Crystal & Case & Method & Remark & Result \\
\hline
C on O's site with added H near the interface of amorphous HfO2 on amorphous InGaZn4O7 & 3.7 Å into the amorphous InGaZn4O7 from interface 1 & HSE06 & one site in one model & net spin moment (charge state +4) 1 μB; largest Hirshfeld spin of one atom, on C (charge state +4) 0.34 μB \\
an extra Co atom in amorphous SiOₓ with x = 1.75 & charge 0, mean over cells & r²SCAN & the glass is a bond-switching model & net spin moment (at the transition state of migration) 1 μB; distance from Co to its nearest atom (at the transition state of migration) 2.00 Å; strain energy of the glass (at the transition state of migration) 1.71 eV \\
Ni on Si's site near the interface of pseudomorphic Si0.75Ge0.25 on Si(001) & 2.1 Å into the Si0.75Ge0.25 from interface 1, at a site bonded to 4 Si & HSE06 & one site in one model & net spin moment (charge state 0) 0.00 μB; length of the Ni atom's shortest bond, to Si (charge state 0) 2.241 Å; intrinsic atomic orbital (IAO) charge of the Ni atom (charge state 0) 0.37 e \\
Ga dangling bond (backed by three N) with added SH near the interface of Al2SiO5 on GaN(0001) & 0.8 Å into the GaN from interface 1, the Ga face, (0001), of GaN against Al2SiO5 & HSE06 & one site in one model; its depth differs with its charge & net spin moment (charge state +1) 1 μB; largest Hirshfeld spin of one atom, on S (charge state +1) 0.54 μB \\
C_O with added F near the a-HfO$_2$/a-In$_2$O$_3$ interface & 6.4 Å into the amorphous In2O3 from interface 1 & HSE06 & one site in one model; its depth differs with its charge & net spin moment (charge state +5) 0.00 μB \\
H_i near the o-HfO$_2$(100)/a-SiO$_2$ interface & 6.1 Å into the orthorhombic HfO2 from interface 2, bonded to 1 O at charge +1, bonded to 2 Hf at charge -1 & HSE06 & one site in one model; the H stays a proton, with its electrons on the stack's own atoms & net spin moment (charge state 0) 1 μB; length of the H atom's shortest bond, to O (charge state 0) 1.038 Å; intrinsic atomic orbital (IAO) charge of the H atom (charge state 0) 0.26 e; largest Hirshfeld spin of one atom, on Hf (charge state 0) 0.25 μB \\
O_i at the SiO$_2$/GaN interface for both polarities of GaN & 0.2 Å into the GaN from interface 1, the Ga face, (0001), of GaN against SiO2, bonded to 4 Ga at charge +2, bonded to 3 Ga at charge -2 & HSE06 & one site in one model; its depth differs with its charge & net spin moment (charge state -1) 1 μB; length of the O atom's shortest bond, to Ga (charge state -1) 1.794 Å; intrinsic atomic orbital (IAO) charge of the O atom (charge state -1) -0.74 e; largest Hirshfeld spin of one atom, on N (charge state -1) 0.77 μB \\
extra O atom at an interstitial site near the amorphous Al$_2$O$_3$/amorphous In$_3$GaZn$_2$O$_8$ interface & 2.8 Å into the amorphous In3GaZn2O8 from interface 1, bonded to 1 In + 1 O + 1 Zn at charge +2, bonded to 1 Al + 2 In + 1 Zn at charge -2 & HSE06 & one site in one model & net spin moment (charge state 0) 0.00 μB; length of the O atom's shortest bond, to O (charge state 0) 1.448 Å; intrinsic atomic orbital (IAO) charge of the O atom (charge state 0) -0.56 e \\
O_i near the SiO$_2$/4H-SiC interface, polar (0001) and (000-1) faces & 0.4 Å into the amorphous SiO2 from interface 2, the C face, (000-1), of 4H-SiC against SiO2, bonded to 1 C + 1 Si at charge +1, bonded to 3 Si at charge -2 & HSE06 & one site in one model & net spin moment (charge state -2) 0.00 μB; length of the O atom's shortest bond, to Si (charge state -2) 1.718 Å; intrinsic atomic orbital (IAO) charge of the O atom (charge state -2) -0.94 e \\
extra O atom at an interstitial site near the amorphous HfO$_2$/amorphous InGa$_3$Zn$_2$O$_8$ interface & 1.0 Å into the amorphous InGa3Zn2O8 from interface 2, bonded to 1 Hf + 1 In + 2 O at charge +2, bonded to 2 Hf + 1 In at charge -2 & HSE06 & one site in one model & net spin moment (charge state +2) 0.00 μB; length of the O atom's shortest bond, to O (charge state +2) 1.388 Å; intrinsic atomic orbital (IAO) charge of the O atom (charge state +2) -0.02 e \\
an O dangling bond (backed by one Si) with added F near the interface of SiO2 on Si(001) (model 3) & 5.4 Å into the amorphous SiO2 from interface 1 & HSE06 & one site in one model & net spin moment (charge state 0) 0.00 μB; length of the F atom's shortest bond, to O (charge state 0) 1.419 Å; intrinsic atomic orbital (IAO) charge of the F atom (charge state 0) -0.14 e \\
O-vacancy defect near the interface between Al$_2$O$_3$ and Ge(001) & 6.0 Å into the amorphous Al2O3 from interface 2, the lower (001) face of Ge against Al2O3, at a site bonded to 3 Al & HSE06 & one site in one model & net spin moment (charge state +1) 1 μB; shortest distance across the vacancy, Al-Al (charge state +1) 3.45 Å; largest Hirshfeld spin of one atom, on Al (charge state +1) 0.43 μB \\
Si vacancy near the interface of nitrided SiO2 on Si0.75Ge0.25(110) strained to Si & 8.5 Å into the Si0.75Ge0.25 from interface 1, at a site bonded to 3 Ge + 1 Si & HSE06 & one site in one model & net spin moment (charge state -2) 0.00 μB; shortest distance across the vacancy, Si-Ge (charge state -2) 3.01 Å \\
N vacancy near the interface of SiO2 on Si3N4 (model 2) & 2.2 Å into the amorphous Si3N4 from interface 2, at a site bonded to 3 Si & HSE06 & one site in one model & net spin moment (charge state 0) 1 μB; shortest distance across the vacancy, Si-Si (charge state 0) 2.43 Å; largest Hirshfeld spin of one atom, on Si (charge state 0) 0.52 μB \\
substitutional Al on an Ga site near the amorphous Al$_2$O$_3$/amorphous InGaZnO$_4$ interface & 0.3 Å into the amorphous InGaZnO4 from interface 2, at a site bonded to 5 O & HSE06 & one site in one model & net spin moment (charge state 0) 0.00 μB; length of the Al atom's shortest bond, to O (charge state 0) 1.798 Å; intrinsic atomic orbital (IAO) charge of the Al atom (charge state 0) 1.23 e \\
substitutional N on an O site near the amorphous SiO$_2$/amorphous InGaZnO$_4$ interface & 2.5 Å into the amorphous InGaZnO4 from interface 1, at a site bonded to 1 Ga + 1 In + 1 Zn & HSE06 & one site in one model & net spin moment (charge state +3) 2 μB; length of the N atom's shortest bond, to O (charge state +3) 1.231 Å; intrinsic atomic orbital (IAO) charge of the N atom (charge state +3) -0.24 e; largest Hirshfeld spin of one atom, on N (charge state +3) 1.01 μB \\